First-principles data

MoSSe (Se-Mo-S upward) atop MoSSe (S-Mo-Se upward) in the stacking halfway from AbA BcB to AbA CaC, vertical pressure P<sub>z</sub> = 8 GPa, site labels in bottom-up order, uppercase anions
functional: rev-vdW-DF2
remark: not checked against measurements; sensitive to the choice of valence shells
relative stacking enthalpy (AbA BcB set to zero): 62.67 meV per unit cell
distance from the top atomic plane of the lower layer to the bottom atomic plane of the upper layer: 2.794 angstrom